First-principles data

Eu4PtPd (space group C2/m)
functional: r2SCAN
formation energy: -0.6 eV per atom

Au2SiBi2 (space group P2_1/m)
functional: optB88-vdW
density of states within about 0.4 eV of the Fermi level: 0.440 states/eV per atom

Ge3Se4O2 (space group P1), -2.4% biaxial strain in the (010) plane
functional: PBEsol
volume: 22 Å³ per atom

BaLuO6Cl (space group P312)
functional: TASK
mean electron effective mass: 0.96 electron masses

MgHgTe2 (space group I-42d), under 2 GPa pressure
functional: DD-RSH-CAM
computed band gap: 1.9 eV

TiAl2 (space group Cmmm)
functional: HSE06
density of states within about 0.2 eV of the Fermi level: 0.295 states/eV per atom

BaMg2As2 (space group Fddd)
functional: HSE06
computed band gap: 1.4 eV

V3Cu (space group Cmmm), under 20 GPa pressure
functional: HSE06
volume: 12 Å³ per atom